Calculated properties

DFT-r2SCAN predicts that Ba2MgAu (Amm2) has an average volume per atom of 38.5 Å³/atom.

r2SCAN+rVV10 predicts that BiMnSe2I (C2/m) has a mean atoms-in-molecules (AIM) charge on Bi of 1.12 e, a mean atoms-in-molecules (AIM) charge on Mn of 1.18 e, a mean atoms-in-molecules (AIM) charge on Se of -0.86 e and a mean atoms-in-molecules (AIM) charge on I of -0.59 e.

r2SCAN+rVV10 predicts that C12H21NO2 (Cc) has an average volume of carbon atoms by Bader partitioning of 7.8 Å^3, an average volume of hydrogen atoms by Bader partitioning of 6.0 Å^3, an average volume of oxygen atoms by Bader partitioning of 14.5 Å^3 and an average volume of nitrogen atoms by Bader partitioning of 23.6 Å^3.

DFT-r2SCAN predicts that K3TmSc2O6 (C2/m) has an effective hole mass parallel to a of 1.3 m_e, a hole effective mass along b of 1.3 m_e and a hole effective mass perpendicular to the ab plane of 8.1 m_e.

DFT-r2SCAN gives Zr6Pb2O (P4/mnc) a number of electrons in occupied 4d states per Zr atom of 3.1, a Zr 4d-band center vs. E_F (occupied states) of -1.57 eV, a number of electrons in occupied 6s states per Pb atom of 1.4, a Pb 6s-band center vs. E_F (occupied states) of -9.56 eV, a number of electrons in occupied 6p states per Pb atom of 3.0 and a Pb 6p-band center vs. E_F (occupied states) of -3.03 eV.

DFT-r2SCAN predicts that CuAlGe2S6 (C2/c) has an elastic constant C11 of 60.6 GPa, an elastic constant C12 of 23.3 GPa, an elastic constant C13 of 13.5 GPa, an elastic constant C22 of 30.5 GPa, an elastic constant C23 of 21.4 GPa and an elastic constant C33 of 53.5 GPa.

DFT-r2SCAN gives MgRh2Zn2Ga2 (R-3m) an imaginary part of the dielectric constant due to interband transitions at 3 eV of 13 and an imaginary part of the dielectric constant due to interband transitions at 5 eV of 7.2.

DFT-r2SCAN predicts that Li4AgAl (Immm) has a hyperbolic bandwidth of 0.00 eV and an avg. Im ε_inter for λ from 800 to 2500 nm of 37.